{"compound": "HgCdIn2", "space_group": "P4/mmm", "system": "(111) surface", "method": "r2SCAN", "surface energy per unit area [J/m²]": 0.3}